DFT results

With MS0, we obtain for tetragonal SbSO (I4/mmm, No. 139) an electronic density of states near the Fermi level (within about 0.2 eV) of 0.052 states/eV per atom. With PBEsol, we obtain for CoPt2Ni6 (C2/m) a magnetic moment per atom of 0.7 μB/atom.